Computed values

formula, space group, theory, formation energy [eV/atom]
C6H6BrN, P21/m, PET-OMat-S+D3(BJ) (machine-learned potential), -0.1
Ba2Ag2ZnO2Te2, No. 139, r2SCAN, -1.5